{"formula": "Ni6TiGe6", "sg": "P6/mmm", "xc": "GGA-PBEsol", "isotropic aggregate V_S [km s⁻¹]": 3.055, "θ_D from elastic constants [K]": 434.4}
{"formula": "ZnMg3Cd2S6", "sg": "Pm", "xc": "PET-OMAD-S (machine-learned potential)", "isotropic aggregate V_S [km s⁻¹]": 2.275, "θ_D from elastic constants [K]": 269.6}
{"formula": "TiIn2F6", "sg": "C2/m", "xc": "GGA-PBEsol", "isotropic aggregate V_S [km s⁻¹]": 1.297, "θ_D from elastic constants [K]": 166.7}
{"formula": "PdV7Nb", "sg": "Imm2", "xc": "MACE-MPA-0 (machine-learned potential)", "isotropic aggregate V_S [km s⁻¹]": 2.587, "θ_D from elastic constants [K]": 359.9}
{"formula": "RuIrO4", "sg": "I41md", "xc": "r²SCAN", "isotropic aggregate V_S [km s⁻¹]": 3.384, "θ_D from elastic constants [K]": 516.4}
{"formula": "ordered Hf0.5Ti0.5NiSi0.5Ge0.5", "sg": "Cm", "xc": "SevenNet-l3i5 (machine-learned potential)", "isotropic aggregate V_S [km s⁻¹]": 2.375, "θ_D from elastic constants [K]": 319.2}
{"formula": "Zn4Mg2GeO8", "sg": "I4/mmm", "xc": "MACE-MPA-0 (machine-learned potential)", "isotropic aggregate V_S [km s⁻¹]": 3.488, "θ_D from elastic constants [K]": 527.9}
{"formula": "ordered Cd0.75Hg0.25Se0.25S0.75", "sg": "Amm2", "xc": "Stillinger-Weber (force field)", "isotropic aggregate V_S [km s⁻¹]": 2.440, "θ_D from elastic constants [K]": 273.9}
{"formula": "Bi3Pd4In", "sg": "Imm2", "xc": "GGA-PBEsol", "isotropic aggregate V_S [km s⁻¹]": 1.479, "θ_D from elastic constants [K]": 179.3}
{"formula": "Ni12Co3Fe", "sg": "Amm2", "xc": "EAM (force field)", "isotropic aggregate V_S [km s⁻¹]": 2.964, "θ_D from elastic constants [K]": 443.9}
{"formula": "AuPdNiTa", "sg": "F222", "xc": "HSE", "isotropic aggregate V_S [km s⁻¹]": 1.923, "θ_D from elastic constants [K]": 263.5}
{"formula": "PtRb4AsP", "sg": "C2/m", "xc": "MACE-MPA-0 (machine-learned potential)", "isotropic aggregate V_S [km s⁻¹]": 1.170, "θ_D from elastic constants [K]": 114.1}
{"formula": "GaIn2Al2Pt", "sg": "P-4m2", "xc": "GGA-PBEsol", "isotropic aggregate V_S [km s⁻¹]": 1.789, "θ_D from elastic constants [K]": 220.2}
{"formula": "NbTiZrScC4", "sg": "Imma", "xc": "PET-OMAD-S (machine-learned potential)", "isotropic aggregate V_S [km s⁻¹]": 5.066, "θ_D from elastic constants [K]": 741.8}
{"formula": "Fe4Ge", "sg": "I4/m", "xc": "GGA-PBEsol", "isotropic aggregate V_S [km s⁻¹]": 3.033, "θ_D from elastic constants [K]": 450.7}
{"formula": "Y5LaPSb5", "sg": "Cm", "xc": "PET-OMat-S (machine-learned potential)", "isotropic aggregate V_S [km s⁻¹]": 2.394, "θ_D from elastic constants [K]": 256.8}
{"formula": "ordered GaP0.6Sb0.4", "sg": "Imm2", "xc": "GGA-PBEsol", "isotropic aggregate V_S [km s⁻¹]": 2.930, "θ_D from elastic constants [K]": 339.6}
{"formula": "CrIr2Ru3", "sg": "Amm2", "xc": "MACE-MPA-0 (machine-learned potential)", "isotropic aggregate V_S [km s⁻¹]": 3.596, "θ_D from elastic constants [K]": 496.1}
{"formula": "LaYCu2Hf4N8", "sg": "Amm2", "xc": "GGA-PBEsol", "isotropic aggregate V_S [km s⁻¹]": 3.550, "θ_D from elastic constants [K]": 511.1}
{"formula": "ordered CsCaAs0.25P0.25Sb0.5", "sg": "I4mm", "xc": "GGA-PBEsol", "isotropic aggregate V_S [km s⁻¹]": 1.661, "θ_D from elastic constants [K]": 163.4}
{"formula": "Zn3CoTe4O12", "sg": "P-1", "xc": "HSE", "isotropic aggregate V_S [km s⁻¹]": 2.662, "θ_D from elastic constants [K]": 381.7}
{"formula": "ordered LaPtSi1.5Ge0.5", "sg": "Amm2", "xc": "r²SCAN", "isotropic aggregate V_S [km s⁻¹]": 2.664, "θ_D from elastic constants [K]": 325.6}
{"formula": "Hg2Mo2Ni3Ir", "sg": "I4mm", "xc": "PET-OMat-S (machine-learned potential)", "isotropic aggregate V_S [km s⁻¹]": 2.125, "θ_D from elastic constants [K]": 288.2}
{"formula": "InHgTlBr3Cl3", "sg": "P1", "xc": "SevenNet-l3i5 (machine-learned potential)", "isotropic aggregate V_S [km s⁻¹]": 0.932, "θ_D from elastic constants [K]": 94.59}